Computed values

Compound & Space group & Functional & Volume [Å³ per atom] \\
\hline
ZnHfF6 & Fm-3m & HSE06 & 16 \\